conversion of surface-bound HCOOH to surface-bound HCOO and one H adatom on Rh(111) with acac preadsorbed at an areal density of 1.3 nm⁻², 1.57 nm² cell, acac: acetylacetonate
functional: rev-vdW-DF2
oxygen-hydrogen distance in the activated complex (bond being broken): 1.53 Å
magnitude of the imaginary vibrational wavenumber at the saddle point, slab kept rigid: 505 cm⁻¹
net Bader charge of the adsorbate at the transition state: -0.41 e
ZPE difference between transition state and initial state: -0.19 eV

decomposition of surface-bound CH3CH(CH3)OH to surface-bound CH3CH(CH3)O and H on Mo(110) with 5.3 coadsorbed Br atoms per nm², 1.12 nm² cell
functional: rev-vdW-DF2
oxygen-hydrogen distance in the activated complex (bond being broken): 1.31 Å
magnitude of the imaginary vibrational wavenumber at the saddle point, slab kept rigid: 1341 cm⁻¹
net Bader charge of the adsorbate at the transition state: -0.44 e
ZPE difference between transition state and initial state: -0.20 eV

COH* → CO* + H* on Si-terminated ZrSi2(021) (c < a < b)
functional: rev-vdW-DF2
oxygen-hydrogen distance in the activated complex (bond being broken): 1.25 Å
magnitude of the imaginary vibrational wavenumber at the saddle point, slab kept rigid: 1261 cm⁻¹
net Bader charge of the adsorbate at the transition state: -1.38 e
ZPE difference between transition state and initial state: -0.16 eV

the reaction CHC(C)OH* → CHC(C)O* + H* on Ir(100)
functional: rev-vdW-DF2
oxygen-hydrogen distance in the activated complex (bond being broken): 1.44 Å
magnitude of the imaginary vibrational wavenumber at the saddle point, slab kept rigid: 1357 cm⁻¹
net Bader charge of the adsorbate at the transition state: -0.48 e
ZPE difference between transition state and initial state: -0.20 eV

dissociation of adsorbed HCOOH into adsorbed HCOO and H on CO-precovered Ru(0001) (5.9 CO per nm²), 1.02 nm² cell
functional: rev-vdW-DF2
oxygen-hydrogen distance in the activated complex (bond being broken): 1.34 Å
magnitude of the imaginary vibrational wavenumber at the saddle point, slab kept rigid: 1023 cm⁻¹
net Bader charge of the adsorbate at the transition state: -0.32 e
ZPE difference between transition state and initial state: -0.21 eV